Formula  System  Theory  Remark  O vacancy filling energy relative to ½F2 (q = 0 empty, q = +1 filled, E_F at the CBM, negative if exothermic) [eV]  O vacancy filling energy relative to ½F2 (q = +2 empty, q = +1 filled, E_F at the CBM, negative if exothermic) [eV]
F occupying the oxygen site in a-InGaZnO4 cooled from the melt at 270 K/ps  on the oxygen site formerly bound to gallium at 1.84 Å, zinc at 1.98 and 2.15 Å and indium at 2.20 Å  r2SCAN meta-GGA  a learned potential made the glass; not checked against measurements; one site in one model  -4.61  -4.85